Simulation summary

Crystal & System & Method & Remark & Result \\
\hline
elementary step CH$_3$CHCH$_2$* + * → CH$_2$CHCH$_2$* + H* on Mo(111) & - & harmonic transition-state theory on optB88-vdW//rev-vdW-DF2 & the same calculation in rev-vdW-DF2 missed its lab check on barriers & log10 of the forward rate constant in s⁻¹ (200 °C) 10.4; log10 of the forward rate constant in s⁻¹ (300 °C) 10.8; log10 of the forward rate constant in s⁻¹ (400 °C) 11.1; log10 of the backward rate constant in s⁻¹ (300 °C, per site at unit coverages) 7.1; log10 of the reaction probability per collision from the gas (300 °C) 0.0 \\
reaction Ru(cymene)(chd)* + O* → Ru(chd)* + cyclo[C(CH(CH3)2)CHCHC(CH3)(O)CHCH]* on Ru(10-15) & chd: 1,3-cyclohexadiene, cymene: p-cymene & harmonic transition-state theory on r²SCAN+rVV10//rev-vdW-DF2 & the same calculation in rev-vdW-DF2 missed its lab check on barriers; the barrier may be far too high, as the path may not begin at the reactant's lowest pose & log10 of the forward rate constant in s⁻¹ (200 °C, per site at unit coverages) -19.7; log10 of the forward rate constant in s⁻¹ (300 °C, per site at unit coverages) -14.1; log10 of the forward rate constant in s⁻¹ (400 °C, per site at unit coverages) -10.1; log10 of the backward rate constant in s⁻¹ (300 °C, per site at unit coverages) -7.0 \\
dissociation of Ti(CH3C(CH2)CH3)I3* into TiI3* and CH3C(CH2)CH3* on Al-terminated γ-TiAl(110) & - & harmonic transition-state theory on optB88-vdW//rev-vdW-DF2 & the same calculation in rev-vdW-DF2 missed its lab check on barriers; only an estimate, as no saddle converged & log10 of the forward rate constant in s⁻¹ (200 °C) 11.6; log10 of the forward rate constant in s⁻¹ (300 °C) 12.1; log10 of the forward rate constant in s⁻¹ (400 °C) 12.5; log10 of the backward rate constant in s⁻¹ (300 °C, per site at unit coverages) 7.6 \\
CHNC* → CH* + CN* reaction on silicon-terminated IrSi(011) (axes b < a < c) & - & harmonic transition-state theory on RPBE//rev-vdW-DF2 & - & log10 of the forward rate constant in s⁻¹ (200 °C) 1.2; log10 of the forward rate constant in s⁻¹ (300 °C) 3.3; log10 of the forward rate constant in s⁻¹ (400 °C) 4.7; log10 of the backward rate constant in s⁻¹ (300 °C, per site at unit coverages) 7.2 \\
dissociation of adsorbed CH3CH2C(O)CHCCHC into adsorbed CH3CH2C(O)CHCCC and H on Ir(211) & - & harmonic transition-state theory on r²SCAN+rVV10//rev-vdW-DF2 & the same calculation in rev-vdW-DF2 missed its lab check on barriers & log10 of the forward rate constant in s⁻¹ (200 °C) 3.2; log10 of the forward rate constant in s⁻¹ (300 °C) 5.1; log10 of the forward rate constant in s⁻¹ (400 °C) 6.4; log10 of the backward rate constant in s⁻¹ (300 °C, per site at unit coverages) 5.0 \\
AlH$_3$Cl* → AlH$_3$* + Cl* on the Al-terminated Al$_3$Ta(110) surface & - & harmonic transition-state theory on rev-vdW-DF2 & this method missed its lab check on barriers & log10 of the forward rate constant in s⁻¹ (200 °C) 11.8; log10 of the forward rate constant in s⁻¹ (300 °C) 12.1; log10 of the forward rate constant in s⁻¹ (400 °C) 12.2; log10 of the backward rate constant in s⁻¹ (300 °C, per site at unit coverages) 11.4 \\
the reaction ScBr3* + AlI2* → AlBrI2* + ScBr2* on Al/Sc-terminated Al3Sc(111) & - & harmonic transition-state theory on r²SCAN+rVV10//rev-vdW-DF2 & the same calculation in rev-vdW-DF2 missed its lab check on barriers; the barrier may be too low, as DFT didn't follow the whole path & log10 of the forward rate constant in s⁻¹ (200 °C, per site at unit coverages) 5.2; log10 of the forward rate constant in s⁻¹ (300 °C, per site at unit coverages) 6.7; log10 of the forward rate constant in s⁻¹ (400 °C, per site at unit coverages) 7.7; log10 of the backward rate constant in s⁻¹ (300 °C, per site at unit coverages) 13.1 \\
elementary step CH$_3$NH* → CH$_2$NH* + H* on the N-terminated (10$\bar{1}$1) surface of ε-phase TaN & - & harmonic transition-state theory on r²SCAN+rVV10//rev-vdW-DF2 & the same calculation in rev-vdW-DF2 missed its lab check on barriers & log10 of the forward rate constant in s⁻¹ (200 °C) 3.2; log10 of the forward rate constant in s⁻¹ (300 °C) 4.8; log10 of the forward rate constant in s⁻¹ (400 °C) 5.9; log10 of the backward rate constant in s⁻¹ (300 °C, per site at unit coverages) -4.0 \\
reaction AlCpCl* → AlCl* + (Cp)* on Al/Rh-terminated RhAl(110) & - & harmonic transition-state theory on optB88-vdW//rev-vdW-DF2 & the same calculation in rev-vdW-DF2 missed its lab check on barriers & log10 of the forward rate constant in s⁻¹ (200 °C) 11.0; log10 of the forward rate constant in s⁻¹ (300 °C) 11.4; log10 of the forward rate constant in s⁻¹ (400 °C) 11.7; log10 of the backward rate constant in s⁻¹ (300 °C, per site at unit coverages) 10.3 \\
Nb–ring bond cleavage on Si-terminated NbSi$_2$(10$\bar{1}$2) (Nb(cyclo[CCHCHCHCH])(CO)$_4$* → Nb(CO)$_4$* + cyclo[CCHCHCHCH]*) & - & harmonic transition-state theory on RPBE//rev-vdW-DF2 & the surface itself rearranges & log10 of the forward rate constant in s⁻¹ (200 °C) 10.4; log10 of the forward rate constant in s⁻¹ (300 °C) 11.3; log10 of the forward rate constant in s⁻¹ (400 °C) 12.0; log10 of the backward rate constant in s⁻¹ (300 °C, per site at unit coverages) 0.0 \\
elementary step cyclo[CH(SiCl$_3$)CHCHCHCH]* → C5H5* + SiCl$_3$* on hexagonal MoSi$_2$(10$\bar{1}$1) (Si termination) & - & harmonic transition-state theory on RPBE//rev-vdW-DF2 & - & log10 of the forward rate constant in s⁻¹ (200 °C) -8.5; log10 of the forward rate constant in s⁻¹ (300 °C) -4.5; log10 of the forward rate constant in s⁻¹ (400 °C) -1.8; log10 of the backward rate constant in s⁻¹ (300 °C, per site at unit coverages) -1.8; log10 of the reaction probability per collision from the gas (300 °C) -21.9 \\
reaction (Cp)* → CHCHCHCHCH* on Ni/Si-terminated NiSi(010) (axes b < a < c) & - & harmonic transition-state theory on RPBE//rev-vdW-DF2 & the barrier may be too low, as DFT didn't follow the whole path & log10 of the forward rate constant in s⁻¹ (200 °C) -0.5; log10 of the forward rate constant in s⁻¹ (300 °C) 1.9; log10 of the forward rate constant in s⁻¹ (400 °C) 3.6 \\
the reaction CH2CNH* → CH2CN* + H* on Si-terminated NiSi2(111) & - & harmonic transition-state theory on r²SCAN+rVV10//rev-vdW-DF2 & the same calculation in rev-vdW-DF2 missed its lab check on barriers & log10 of the forward rate constant in s⁻¹ (200 °C) -2.7; log10 of the forward rate constant in s⁻¹ (300 °C) 0.2; log10 of the forward rate constant in s⁻¹ (400 °C) 2.3; log10 of the backward rate constant in s⁻¹ (300 °C, per site at unit coverages) 1.4; log10 of the reaction probability per collision from the gas (300 °C) -0.1 \\
Co(CO)$_2$(NO)(a) → Co(CO)$_2$(a) + NO(a), CoAl(110), Al/Co termination & - & harmonic transition-state theory on RPBE//rev-vdW-DF2 & - & log10 of the forward rate constant in s⁻¹ (200 °C) 2.0; log10 of the forward rate constant in s⁻¹ (300 °C) 3.8; log10 of the forward rate constant in s⁻¹ (400 °C) 5.0; log10 of the backward rate constant in s⁻¹ (300 °C, per site at unit coverages) 4.9 \\
CoSi(100) surface reaction SiCl$_2$N(C(CH$_3$)(NCH(CH$_3$)$_2$))(CH(CH$_3$)$_2$) → iPr-amd + SiCl$_2$ (Co/Si termination, all species adsorbed) & iPr-amd: N,N'-diisopropylacetamidinate & harmonic transition-state theory on rev-vdW-DF2 & this method missed its lab check on barriers & log10 of the forward rate constant in s⁻¹ (200 °C) 11.1; log10 of the forward rate constant in s⁻¹ (300 °C) 11.5; log10 of the forward rate constant in s⁻¹ (400 °C) 11.8; log10 of the backward rate constant in s⁻¹ (300 °C, per site at unit coverages) 8.9 \\
elementary step CH$_2$NH* + * → CH$_2$N* + H* on Cu(111) & - & harmonic transition-state theory on rev-vdW-DF2 & this method missed its lab check on barriers & log10 of the forward rate constant in s⁻¹ (200 °C) 0.6; log10 of the forward rate constant in s⁻¹ (300 °C) 2.7; log10 of the forward rate constant in s⁻¹ (400 °C) 4.2; log10 of the backward rate constant in s⁻¹ (300 °C, per site at unit coverages) 3.9; log10 of the reaction probability per collision from the gas (300 °C) -7.2 \\
CH$_3$C(CH)CH(a) → CH$_3$CCH(a) + CH(a), IrAl(110), Al/Ir termination & - & harmonic transition-state theory on r²SCAN+rVV10//rev-vdW-DF2 & the same calculation in rev-vdW-DF2 missed its lab check on barriers & log10 of the forward rate constant in s⁻¹ (200 °C) -0.2; log10 of the forward rate constant in s⁻¹ (300 °C) 2.0; log10 of the forward rate constant in s⁻¹ (400 °C) 3.5; log10 of the backward rate constant in s⁻¹ (300 °C, per site at unit coverages) 0.7 \\
reaction Mo(NH3)(Cp)* → Mo(NH3)* + (Cp)* on Mo/N-terminated β-Mo2N(001) & - & harmonic transition-state theory on rev-vdW-DF2 & this method missed its lab check on barriers; DFT didn't follow the whole path & log10 of the forward rate constant in s⁻¹ (200 °C) 4.2; log10 of the forward rate constant in s⁻¹ (300 °C) 5.7; log10 of the forward rate constant in s⁻¹ (400 °C) 6.7; log10 of the backward rate constant in s⁻¹ (300 °C, per site at unit coverages) 4.3 \\
elementary step CHOH* + * → HCO* + H* on Rh(111) & - & harmonic transition-state theory on RPBE//rev-vdW-DF2 & - & log10 of the forward rate constant in s⁻¹ (200 °C) 9.6; log10 of the forward rate constant in s⁻¹ (300 °C) 10.3; log10 of the forward rate constant in s⁻¹ (400 °C) 10.8; log10 of the backward rate constant in s⁻¹ (300 °C, per site at unit coverages) 6.4 \\
the reaction N2* → 2 N* on Co(0001) & - & harmonic transition-state theory on rev-vdW-DF2 & this method missed its lab check on barriers & log10 of the forward rate constant in s⁻¹ (200 °C) -4.6; log10 of the forward rate constant in s⁻¹ (300 °C) -1.7; log10 of the forward rate constant in s⁻¹ (400 °C) 0.3; log10 of the backward rate constant in s⁻¹ (300 °C, per site at unit coverages) -5.5; log10 of the reaction probability per collision from the gas (300 °C) -12.3 \\
AlHI$_2$* → AlHI* + I* on the Al-terminated θ-CuAl$_2$(001) surface & - & harmonic transition-state theory on RPBE//rev-vdW-DF2 & - & log10 of the forward rate constant in s⁻¹ (200 °C) 11.9; log10 of the forward rate constant in s⁻¹ (300 °C) 12.0; log10 of the forward rate constant in s⁻¹ (400 °C) 12.1; log10 of the backward rate constant in s⁻¹ (300 °C, per site at unit coverages) 12.5; log10 of the reaction probability per collision from the gas (300 °C) 0.0 \\
reaction Rh(acac)* → Rh(CH3C(O)CHC(CH2)O)* + H* on Si-terminated MnP-type RhSi(011) (axes b < a < c) & acac: acetylacetonate & harmonic transition-state theory on optB88-vdW//rev-vdW-DF2 & the same calculation in rev-vdW-DF2 missed its lab check on barriers; the barrier may be too low, as DFT didn't follow the whole path & log10 of the forward rate constant in s⁻¹ (200 °C) 8.3; log10 of the forward rate constant in s⁻¹ (300 °C) 9.2; log10 of the forward rate constant in s⁻¹ (400 °C) 9.8; log10 of the backward rate constant in s⁻¹ (300 °C, per site at unit coverages) 13.1 \\
surface reaction MoBr$_2$* + H* → MoBr* + HBr* on the Si-terminated Mo$_3$Si(110) surface & - & harmonic transition-state theory on optB88-vdW//rev-vdW-DF2 & the same calculation in rev-vdW-DF2 missed its lab check on barriers & log10 of the forward rate constant in s⁻¹ (200 °C, per site at unit coverages) 0.7; log10 of the forward rate constant in s⁻¹ (300 °C, per site at unit coverages) 3.0; log10 of the forward rate constant in s⁻¹ (400 °C, per site at unit coverages) 4.6; log10 of the backward rate constant in s⁻¹ (300 °C, per site at unit coverages) 12.6 \\
the reaction WCp2* + O* → W(Cp)* + cyclo[CH(O)CHCHCHCH]* on W(110) & - & harmonic transition-state theory on RPBE//rev-vdW-DF2 & the saddle is only one stage's, and another may be higher; DFT didn't follow the whole path & log10 of the forward rate constant in s⁻¹ (200 °C, per site at unit coverages) -12.3; log10 of the forward rate constant in s⁻¹ (300 °C, per site at unit coverages) -7.9; log10 of the forward rate constant in s⁻¹ (400 °C, per site at unit coverages) -4.9; log10 of the backward rate constant in s⁻¹ (300 °C, per site at unit coverages) 3.6 \\